Calculated properties

Calculations on LiPdCu6 in P4/mmm, tetragonal (superlattice period 1 + 1) with HSE06 yield a V/N of 12.5 Å3/atom.

Calculations on ZnCd5S2Te4 in P3m1 with PET-OMat-S+D3(BJ) (machine-learned potential) yield a V/N of 30.3 Å3/atom.

With PET-MAD-S 1.6 (machine-learned potential), we obtain for AgAu6In in P-6m2, hexagonal a V/N of 18.2 Å3/atom.

With HSE06+D3, we obtain for GeSeS in P21/c, monoclinic (superlattice period 2 + 2) a V/N of 27.5 Å3/atom.

With MACE-MPA-0 (machine-learned potential), we obtain for Rh8CuNi in P4/mmm, tetragonal (superlattice period 1 + 1) a V/N of 13.7 Å3/atom.

With HSE06, we obtain for TiW2N in P4/nmm, tetragonal (remark: doubtful: the cell isn't fully relaxed) a V/N of 12.8 Å3/atom.

With PBEsol, we obtain for Ti4CdAu in Pmmn (2 + 2 superlattice) (remark: doubtful: it relaxed to a cell whose proportions differ from the given one's by over 8%) a V/N of 17.0 Å3/atom.

With MACE-MPA-0 (machine-learned potential), we obtain for Ni2Pd2Au in Pmmm (1 + 1 superlattice) a V/N of 14.3 Å3/atom.